We ran PBEsol on Al2 Ni1 Rh1 in #160 and found that its lowest optical phonon at the zone centre (negative if imaginary) is 90.09 cm⁻¹.
When Hf2 N3 Y1 in #164 (under uniaxial strain of +1% in the [0001] direction) is calculated with PBEsol, the lowest optical phonon at the zone centre (negative if imaginary) is 101.8 cm⁻¹.
When S2 Sb3 in #139 is calculated with rVV10, the lowest optical phonon at the zone centre (negative if imaginary) is -96.87 cm⁻¹.
When Hg4 Mg1 Se4 Te2 Zn1 in #8 (under 2 GPa pressure) is calculated with PBEsol, the lowest optical phonon at the zone centre (negative if imaginary) is 18.34 cm⁻¹.